Simulation summary

Mo2N(001) slab (β phase, Mo/N termination) with CH3CCH adsorbed by RPBE//rev-vdW-DF2 (remark: the same calculation in rev-vdW-DF2 missed its lab check) -> chemisorption or physisorption energy (negative if bound) -1.62 eV, formation energy w.r.t. CH4(g) + H2(g) 3.35 eV
SiH(NMe2)3 adsorbed on bare Si0.5Ge0.5(100), with buckled dimers (p(2×2)), coverage 0.82 × 10¹⁴ cm⁻², molecular state by r2SCAN+rVV10 (remark: this method missed its lab check; one random arrangement of the alloy) -> E_slab+ads − E_slab − E_ads,free -1.73 eV
N in place of O at the 180° domain wall on (11-20) in R3c LiNbO3, the Y wall, charge -1, defect at (0.875, 0.25, 0.625) of the non-polar parent's rhombohedral cell, one defect per 82 Å² of wall by r2SCAN+rVV10 (remark: not checked against measurements; uncorrected for its images' field, which can attract the wall) -> barrier to the wall stepping through the defect in the more favorable direction 0.193 eV, ΔE‡ of the domain-wall step through the defect, harder direction 0.198 eV, maximum cumulative energy rise as the domain wall passes the defect, easier direction 0.295 eV, highest overall energy barrier for domain-wall motion past the defect in the harder direction 0.296 eV
SiO2 (amorphous, 4.1 surface OH per nm²), C atom (in a molecule with no bond to the surface; bonded to 2 O and C) of intact adsorbed tBuCOOH, θ = 0.69 nm⁻² by PBEsol ΔSCF on r2SCAN+rVV10 geometries (remark: not checked against measurements; one small patch, and a learned potential made the glass; the surface is metastable, as it has a lower form; less sure, as electrons probably drifted into a level that the hole pulls down) -> core-level C 1s binding-energy shift (relative to C bonded to 2 O and C in gaseous tBuCOOH) 0.05 eV
RhAl(110)/Pca2_1-ZrO2(001)/RhAl(110) heterostructure under short-circuit boundary conditions, 8 cation planes thick, CsCl-type RhAl strained to fit the film, abrupt single-domain model, polarization counted from cubic fluorite, at the interface that the polarization points away from by r2SCAN+rVV10 (remark: not checked against measurements) -> areal density of O(film)–Al(electrode) contacts 8.8 per nm², smallest interatomic separation between film-side O and electrode-side Al 1.76 Å, average length of interfacial contacts between O atoms of the film and Al atoms of the electrode 1.83 Å, areal density of O(film)–Rh(electrode) contacts 6.3 per nm², smallest interatomic separation between film-side O and electrode-side Rh 2.22 Å, average length of interfacial contacts between O atoms of the film and Rh atoms of the electrode 2.37 Å
gas-phase dissociation MoCl3(NMe2)⁺ → MoCl2(NMe2) + Cl⁺ by ωB97M-V//ωB97X-D3(BJ) (remark: not checked against measurements) -> reaction energy for dissociation at 0 K 8.73 eV
F in place of one Ti atom 2.2 Å below the TiN(100) surface, F relaxes off the site by r2SCAN+rVV10 on rescaled rev-vdW-DF2 geometries (remark: the same calculation in rev-vdW-DF2 missed its lab check on pure metals; metastable, as a structure with a displaced host atom lies lower) -> F_Ti defect formation energy with chemical potentials fixed by gas-phase HF minus ½ H2 for F and the elemental solid for Ti 5.18 eV
free-standing (100) slab of polar orthorhombic (Pca21) Hf0.5Zr0.5O2 with 6 cation layers, polar axis c, Hf and Zr in alternate planes, 1×2 cell, bare, doped with 2 La for Hf and 1 O vacancy per 51 Å² cell, dopants in the middle layers by LDA on r2SCAN+rVV10 geometries (remark: not checked against measurements; the doped film is only metastable) -> E_sol (from h-La2O3, releasing m-HfO2) 0.809 eV per La
β-Si3N4(0001) carrying OH at 6.0 per nm² and NH at 6.0 per nm², with 6.0 OH per nm² converted to Cl, removal of one surface atom as SiCl4(g), 1.50 nm² surface cell by HSE06//r2SCAN+rVV10 (remark: not checked against measurements; an upper bound; the starting surface has a lower form) -> energy required for removal at the least strongly held site found, any ligands being taken from the surface 7.38 eV
bare W(110) versus amorphous Si3N4 with 4.3 NH2 and 4.3 NH per nm², initial uptake of Mo(CO)6 after the inhibitor iodoethane (100 Pa; a full layer wherever it stays), precursor at 10 Pa by transition-state theory on optB88-vdW//r2SCAN+rVV10 (no better than guessing on published processes) (remark: r2SCAN+rVV10 missed its lab check on sticking probabilities; first steps on ideal surfaces, not a film's selectivity; one patch of a glass that a learned potential made; the limits are for a further step that takes 1 s or no time; the slab has a lower form; this approach missed its lab check on selectivity; uptake on W(110) is rough) -> minimum log10 ratio of the uptake rate on W(110) to that on Si3N4 at 350 °C -2.2, upper limit of log10 of the uptake rate on W(110) over that on Si3N4 at 350 °C 0.5
wurtzite-phase Ga0.75Sc0.25N in which 2.08% vacancies on the cation sublattice are compensated by 2.08% vacancies on the nitrogen sublattice, unstressed, one Ga35Sc12N47 SQS, uniform polarity inversion across the flat-layer hexagonal state by HSE06 on r2SCAN+rVV10 geometries (remark: not checked against measurements) -> barrier height for polarization switching 256.1 meV per formula unit
gas-phase dissociation Hf(CH2tBu)Cl3 → HfCl3 + CH2tBu by PBE0-D3(BJ)//ωB97X-D3(BJ) (remark: not checked against measurements) -> bond dissociation energy at 0 K 3.19 eV
gaseous Ga(iPr)2, name: diisopropylgallium by CCSD(T)//ωB97X-D3(BJ) (remark: not checked against measurements) -> vertical ionisation energy (VIE) 6.58 eV, adiabatic ionization potential 5.70 eV, electron affinity (vertical) 0.80 eV, EA_ad 1.19 eV, negative-ion vertical detachment energy 1.44 eV
gas-phase reaction Al(N(CH3)2)2Cp → Al(CH3NCH2)Cp + HN(CH3)2 by PBE0-D3(BJ) (remark: not checked against measurements) -> molar reaction enthalpy at 298 K 239.7 kJ mol⁻¹, entropy change on reaction at a temperature of 298 K and a pressure of 1 bar 182 J/(mol K)
decomposition of surface-bound CH3CH2CH2 to surface-bound CH3CH2CH and hydrogen adatom on Ir(211) by optB88-vdW//rev-vdW-DF2 (remark: not checked against measurements) -> ΔE_rxn (species adsorbed separately) -0.50 eV
gas-phase reaction InMe2(OiPr) → InHMe2 + Me2CO by transition-state theory on r2SCAN-D4//PBE0-D3(BJ) (remark: not checked against measurements; the saddle lies below the separated products) -> lg(k∞/s⁻¹) at T = 200 °C 3.2, lg(k∞/s⁻¹) at T = 300 °C 4.9, lg(k∞/s⁻¹) at T = 400 °C 6.2